Calculated properties

## amorphous In2O3, In atom (bonded to 6 O at 2.03 to 2.41 Å), defect-free, quenched sample 6
LAK on r2SCAN geometries results
remark: such values missed their lab check, which had only other elements; a learned potential made the glass
C_Q (e²qQ/h) of ¹¹⁵In: 287 MHz

## amorphous In-Ga oxide (In:Ga = 1:1), In atom (bonded to 6 O at 2.10 to 2.24 Å), defect-free, quenched sample 6
r2SCAN with semicore states results
remark: such values missed their lab check, which had only other elements; a learned potential made the glass
C_Q (e²qQ/h) of ¹¹⁵In: 101 MHz

## amorphous In-Zn-O with In:Zn = 2:1, In atom (bonded to 6 O at 2.11 to 2.51 Å), non-defective cell, melt-quench realization 7
LAK on r2SCAN geometries results
remark: such values missed their lab check, which had only other elements; a learned potential made the glass; the sign means little, as η is near 1
C_Q (e²qQ/h) of ¹¹⁵In: 148 MHz

## amorphous indium gallium zinc oxide with an atomic ratio of In:Ga:Zn = 2:1:2, In atom (bonded to 6 O; to 5 O without the defect; 3.65 Å from the defect) at an O vacancy (charge +2; the missing O was bonded to 1 In and 3 Zn; nearest metals Zn at 1.9 Å, Zn at 2.4 Å, Zn at 2.4 Å, In at 2.6 Å and Zn at 3.1 Å)
LAK on r2SCAN geometries results
remark: such values missed their lab check, which had only other elements; a learned potential made the glass
C_Q (e²qQ/h) of ¹¹⁵In: -335 MHz

## amorphous In-Zn oxide (In:Zn = 5:1), In atom (bonded to 6 O at 2.08 to 2.55 Å), defect-free, quenched sample 4
LAK on r2SCAN geometries results
remark: such values missed their lab check, which had only other elements; a learned potential made the glass
C_Q (e²qQ/h) of ¹¹⁵In: -203 MHz

## amorphous indium gallium zinc oxide with an atomic ratio of In:Ga:Zn = 10:1:1, In atom (bonded to 5 O; 2.58 Å from the defect) at an O vacancy (charge +2; the missing O was bonded to 2 In and 1 Zn; nearest metals In at 2.4 Å, Zn at 2.5 Å, In at 2.6 Å, In at 3.3 Å and In at 3.6 Å)
HSE06 on r2SCAN geometries results
remark: such values missed their lab check, which had only other elements; a learned potential made the glass; the structure isn't a minimum in HSE06; includes a lasting rearrangement of the glass
C_Q (e²qQ/h) of ¹¹⁵In: 239 MHz

## amorphous In-Zn oxide (In:Zn = 1:2), In atom (bonded to 6 O; to 7 O without the defect; 2.45 Å from the defect) at interstitial H (charge +1; as a hydroxyl; nearest metals Zn at 2.3 Å, Zn at 2.4 Å, In at 2.5 Å, Zn at 2.5 Å and Zn at 2.6 Å)
HSE06 on r2SCAN geometries results
remark: such values missed their lab check, which had only other elements; a learned potential made the glass
C_Q (e²qQ/h) of ¹¹⁵In: -148 MHz

## amorphous InGaZnO4, In atom (with a share of the trapped electrons; neighbours O at 2.10, 2.28 and 2.30 Å; nearest metal Zn at 2.63 Å; 2.08 Å from the defect) at an O vacancy holding one H (charge -1; as H on metal; the missing O was bonded to 2 In and 2 Zn; nearest metals Zn at 1.8 Å, Zn at 2.0 Å, In at 2.1 Å, In at 2.6 Å and Zn at 3.8 Å)
LAK on r2SCAN geometries results
remark: such values missed their lab check, which had only other elements; a learned potential made the glass; it may ionize in a larger cell; metals trap two of the electrons, and in HSE06 such forms are almost never as stable as charge +1
C_Q (e²qQ/h) of ¹¹⁵In: -464 MHz
EFG asymmetry parameter η: 0.23

## amorphous In-Ga-Zn oxide (In:Ga:Zn = 4:1:1), In atom (bonded to 6 O; 3.08 Å from the defect) at interstitial H (charge -1; as a hydroxyl; nearest metals In at 2.6 Å, In at 2.7 Å, In at 2.7 Å, In at 3.0 Å and In at 3.1 Å)
HSE06 on r2SCAN geometries results
remark: such values missed their lab check, which had only other elements; a learned potential made the glass; it may ionize in a larger cell; metals trap two of the electrons, and in HSE06 such forms are almost never as stable as charge +1
C_Q (e²qQ/h) of ¹¹⁵In: 88 MHz

## amorphous In-Ga oxide (In:Ga = 1:2), In atom (bonded to 5 O; 3.51 Å from the defect) at an O vacancy holding one H (charge -1; as H on metal; the missing O was bonded to 2 In and 1 Ga; nearest metals In at 1.9 Å, In at 1.9 Å, Ga at 1.9 Å, In at 3.3 Å and Ga at 3.5 Å)
r2SCAN results
remark: such values missed their lab check, which had only other elements; a learned potential made the glass; metals trap two of the electrons, and in HSE06 such forms are almost never as stable as charge +1
C_Q (e²qQ/h) of ¹¹⁵In: -64 MHz
EFG asymmetry parameter η: 0.43

## amorphous In-Ga-O with In:Ga = 1:5, In atom (bonded to 6 O; to 5 O without the defect; 3.61 Å from the defect) at an O vacancy holding one H (charge -1; as H on metal; the missing O was bonded to 3 Ga; nearest metals Ga at 1.6 Å, Ga at 1.8 Å, Ga at 2.5 Å, Ga at 3.4 Å and Ga at 3.6 Å)
HSE06 on r2SCAN geometries results
remark: such values missed their lab check, which had only other elements; a learned potential made the glass; metals trap two of the electrons, and in HSE06 such forms are almost never as stable as charge +1
C_Q (e²qQ/h) of ¹¹⁵In: 201 MHz

## amorphous In-Ga oxide (In:Ga = 2:1), In atom (bonded to 5 O; to 6 O without the defect; 3.88 Å from the defect) at an O vacancy holding one H (charge +1; as H on metal; the missing O was bonded to 2 In and 2 Ga; nearest metals Ga at 2.0 Å, In at 2.0 Å, In at 2.2 Å, Ga at 2.5 Å and Ga at 3.7 Å)
HSE06 on r2SCAN geometries results
remark: such values missed their lab check, which had only other elements; a learned potential made the glass
C_Q (e²qQ/h) of ¹¹⁵In: 359 MHz

## amorphous In-Ga-O with In:Ga = 3:1, In atom (neighbours O at 2.10, 2.13, 2.14, 2.22 and 2.24 Å; H at 1.97 Å; nearest metal In at 3.15 Å; 1.97 Å from the defect) at an O vacancy holding one H (charge +1; as H on metal; the missing O was bonded to 3 In; nearest metals In at 2.2 Å, In at 2.5 Å, In at 2.6 Å, In at 2.8 Å and Ga at 3.0 Å)
LAK on r2SCAN geometries results
remark: such values missed their lab check, which had only other elements; a learned potential made the glass
C_Q (e²qQ/h) of ¹¹⁵In: -87 MHz
EFG asymmetry parameter η: 0.83

## amorphous In-Zn-O with In:Zn = 1:5, In atom (bonded to 6 O at 2.12 to 2.44 Å), non-defective cell, melt-quench realization 5
r2SCAN with semicore states results
remark: such values missed their lab check, which had only other elements; a learned potential made the glass
C_Q (e²qQ/h) of ¹¹⁵In: -170 MHz

## amorphous indium gallium zinc oxide with an atomic ratio of In:Ga:Zn = 3:2:1, In atom (bonded to 6 O; 3.46 Å from the defect) at an O vacancy holding two H (charge +2; as one H on metal and a hydroxyl; the missing O was bonded to 2 In and 1 Ga; nearest metals In at 2.0 Å, In at 2.1 Å, Ga at 2.8 Å, Ga at 3.0 Å and Ga at 3.4 Å)
HSE06 on r2SCAN geometries results
remark: such values missed their lab check, which had only other elements; a learned potential made the glass
C_Q (e²qQ/h) of ¹¹⁵In: -236 MHz

## amorphous indium gallium zinc oxide with an atomic ratio of In:Ga:Zn = 2:3:1, In atom (bonded to 6 O; 3.97 Å from the defect) at an O vacancy holding two H (charge 0; as two H on metals; the missing O was bonded to 2 In and 1 Ga; nearest metals Ga at 1.8 Å, In at 2.1 Å, In at 2.5 Å, Ga at 3.0 Å and Zn at 3.0 Å)
HSE06 on r2SCAN geometries results
remark: such values missed their lab check, which had only other elements; a learned potential made the glass
C_Q (e²qQ/h) of ¹¹⁵In: -120 MHz

## amorphous indium gallium zinc oxide with an atomic ratio of In:Ga:Zn = 5:1:6, In atom (bonded to 6 O; 2.68 Å from the defect) at interstitial H (charge +1; as a hydroxyl; nearest metals In at 2.5 Å, In at 2.6 Å, In at 2.7 Å, Ga at 2.7 Å and Zn at 3.0 Å)
r2SCAN results
remark: such values missed their lab check, which had only other elements; a learned potential made the glass; the sign means little, as η is near 1
C_Q (e²qQ/h) of ¹¹⁵In: -138 MHz
EFG asymmetry parameter η: 0.97

## amorphous indium gallium zinc oxide with an atomic ratio of In:Ga:Zn = 2:1:3, In atom (bonded to 6 O; 3.33 Å from the defect) at interstitial H (charge -1; as H on metal; nearest metals In at 1.8 Å, Ga at 1.9 Å, Zn at 2.5 Å, Zn at 3.2 Å and In at 3.3 Å)
r2SCAN results
remark: such values missed their lab check, which had only other elements; a learned potential made the glass; usually not the lowest form at this charge; includes a lasting rearrangement of the glass
C_Q (e²qQ/h) of ¹¹⁵In: -192 MHz
EFG asymmetry parameter η: 0.72